DFT results

Crystal & Symmetry & Case & experiment & Theory & Remark & Result \\
\hline
monoclinic Ga2O3 & - & - & - & r²SCAN's bands fitted to HSE06's (with spin-orbit coupling) & - & band gap used in the calculation (HSE06 with spin-orbit coupling) 4.18 eV \\
SrNi4O8 & R-3m & - & - & r²SCAN+U & - & Debye velocity v_D 3.62 km s⁻¹; maximum speed of sound in any direction 7.61 km s⁻¹; minimum acoustic velocity v_min over all propagation directions 2.35 km s⁻¹; characteristic acoustic impedance of the polycrystalline material 27.9 MRayl; Cahill–Watson–Pohl κ_L,min at T = 300 K 1.12 W m-1 K-1 \\
InPt2Sr2 & C2/c & - & - & r2SCAN meta-GGA & - & D_calc 8.97 g/cm³; E_hull (compound itself excluded from the hull) -29 meV/atom; cohesive energy 4.38 eV/atom; total DOS at the Fermi energy 0.35 per eV per atom \\
Y2NpS3 & I4/mmm & - & - & r2SCAN meta-GGA & - & formation energy per atom -2.2 eV/atom \\
Rh2La3Ge3 & Cmcm & - & - & r2SCAN meta-GGA & - & B_0 78 GPa \\
Gd3GaO6 & Cmc21 & - & - & r2SCAN meta-GGA & - & phonon MFP at 50% of cumulative κ_L at 300 K from the Boltzmann transport equation with r2SCAN 65.3 nm; four-phonon contribution to the total scattering rate of heat-carrying phonons at 300 K (BTE, r2SCAN) 5.6 %; κ_L(isotopically pure)/κ_L(natural) − 1 (r2SCAN, 300 K) 0.43 % \\
AlGaSeS2 & Cc & - & - & r2SCAN meta-GGA & - & formation energy per atom -0.9 eV/atom \\
SrIn2O4 & Pnma & - & - & r²SCAN+rVV10 & - & formation energy per atom -2.3 eV/atom \\
Ti5AlSb2 & I4/mcm & - & - & r2SCAN meta-GGA & - & ratio of the two largest principal plasma energies (smaller/larger) 0.52; solar absorptance of a flat surface 47 %; luminous transmittance in daylight (10 nm film) 32 %; −ε′/ε″ (633 nm) 0.00; reflectivity R(λ = 633 nm) 49 %; variation of reflectance R with polarisation at 633 nm 1 points \\
calcite LuBO3 & R-3c & temperature: 300, carriers: electrons, doping: 19 & - & r2SCAN meta-GGA & - & AMSET n-type PF_best/PF_worst at 300 K and the optimal doping for the best axis 1.0; ZT at optimal n-type doping (T = 300 K, assumed κ_L) 0.08; deformation potential Ξ of the conduction band 5.1 eV; ε_∞ used in AMSET 3.3; ε_s (AMSET input) 11.8; ħω_po 49 meV \\
Ga4GeO7 & Pmn21 & - & - & DD-r²SCANH with spin-orbit coupling & - & calculated bandgap energy 5.5 eV \\
NaB6 & Pm-3m & wavelength: 800, thickness: 10 & - & DFT (PBEsol) & - & redness (a*) 67; b* component in CIE L*a*b* color space 29; C*_ab 73; solar absorptance of a flat surface 38 %; luminous transmittance in daylight (10 nm film) 96 %; spectral bandwidth of optical hyperbolicity 0.00 eV \\
Li2Cr2O7 & C2/c & - & - & r2SCAN meta-GGA & - & mean atomic volume 13 A^3/atom \\
Zr3Lu4O12 & P-1 & - & - & r2SCAN meta-GGA & - & B_0 176 GPa \\
LaAsO4 & I41/a & - & - & r²SCANh & without LO-TO splitting & highest Γ-point phonon frequency 850 cm⁻¹ \\
SrAl12O19 & P63/mmc & - & - & the Bethe-Salpeter equation (on r²SCAN's bands) & - & S_1 exciton binding energy (BSE) 0.403 eV; splitting between the lowest singlet and the first non-dark singlet 273 meV; first bright exciton energy above S_1 318 meV \\
LaWN3 & R3c & carriers: holes & - & HSE06 with spin-orbit coupling where it matters, averaged at 300 K, over all directions & - & ⟨m_h*⟩ (HSE06) 1.33 mₑ \\
CuMnBr4 & I-4 & - & - & r2SCAN meta-GGA & - & formation energy per atom -0.8 eV/atom \\
AgLiGeF6 & P-31c & - & - & r2SCAN meta-GGA & - & D_calc 4.29 g/cm³; E_hull (compound itself excluded from the hull) 7 meV/atom; cohesive energy 4.02 eV/atom \\
chalcopyrite SnZnAs2 & - & - & Young's modulus 97.7 GPa & r2SCAN meta-GGA & - & modulus of rigidity (G) 36 GPa; Young's modulus (Y) 90 GPa \\
Cu2Ta2O7 & C2/c & - & - & r²SCAN+U & - & net spin moment 0.0 Bohr magnetons per atom \\
Ni7Li3P4 & C2/m & - & - & r2SCAN meta-GGA & - & net spin moment 0.0 Bohr magnetons per atom \\
β-TaLi3O4 & C2/c & - & - & r2SCAN meta-GGA & - & D_calc 5.93 g/cm³; E_hull (compound itself excluded from the hull) -26 meV/atom; cohesive energy 5.72 eV/atom \\
PmHCl2 & R3m & - & - & HSE06 hybrid DFT & 4f levels left out & calculated minimum direct energy gap 5.31 eV; calculated energy gap including spin-orbit interaction 5.23 eV \\
Al3ScN4 & Amm2 & (010) slab & - & r2SCAN meta-GGA & - & surface energy per unit area 2.1 J m-2 \\
As2Te2Se & R-3m & - & - & r²SCAN+rVV10 & - & mean atomic volume 27 A^3/atom \\
SrZn2O3 & Immm & - & - & PBE0 & - & net spin moment 0.0 Bohr magnetons per atom \\
Mg2Cd3Se5 & I-4m2 & - & - & r2SCAN meta-GGA & - & mean atomic volume 28 A^3/atom \\
Co6Zr2B & Fm-3m & - & - & r2SCAN meta-GGA & - & B_0 210 GPa \\
SnZn2S4 & I-4 & carriers: holes & - & PBEsol, with the gap widened to HSE06's & - & ε_∞ (scissor-corrected to the HSE06 gap) 5.5; static dielectric constant with the band gap corrected to the HSE06 value 8.9 \\
SnAg3Te3 & R-3 & - & - & r2SCAN meta-GGA & - & B_0 37 GPa \\
SnZnSbP & Cc & - & - & r²SCAN+rVV10 & - & modulus of rigidity (G) 34 GPa; Young's modulus (Y) 87 GPa \\